- PtNiCu3 (space group Imm2), (110) surface, 6.3 Å film: AM05 DOS within ~0.2 eV of E_F 0.937 states/eV per atom
- YPt2Ge (space group P63/mmc), (10-10) surface, 15.0 Å film: DFT-PBEsol specific surface energy 1.86 J/m2
- tetragonal SrHfO3 (space group I4/mcm, no. 140), Cd replacing Hf, on 1 of 6 sublattice sites: optB86b-vdW total spin magnetic moment of the cell 2 Bohr magnetons, maximum site-projected spin moment 0.289 Bohr magnetons
- ZnCN2 (space group R-3m, no. 166), (10-10) slab, film thickness 9.3 Å: hybrid DFT (HSE06) calculated minimum direct energy gap 2.290 eV
- RbAuTe (space group P63/mmc), (11-20) surface, 9.4 Å film: HSE12s (remark: doubtful: it includes the strain energy of another functional's geometry) specific surface energy 0.16 J/m2
- BaMo6Te6 (space group P-6, no. 174), In replacing Mo (site 1 of 2), on 1 of 12 sublattice sites: r2SCAN+D3(BJ) (remark: doubtful: a missing or small moment may come from starting with too little spin, or none) calculated E_LUMO − E_HOMO 0.000 eV
- CaFe2BiO6 (space group R3, no. 146): N12 (remark: doubtful: it includes the strain energy of another functional's geometry) E_form -1.51 eV/atom
- Cu3AsS4 (space group P-43m), Fe substituting for Cu, 1 in 12: SevenNet-l3i5 (machine-learned potential) substitution energy E_sub -0.36 eV